Simulation summary

Task: estimate the r2SCAN+SOC result for Zn substituting for Au (site 6 of 7) in Au13Cu2 (P-1) (1 in 26) (remark: doubtful: it includes the strain energy of another functional's geometry).
Answer: substitution energy -0.57 eV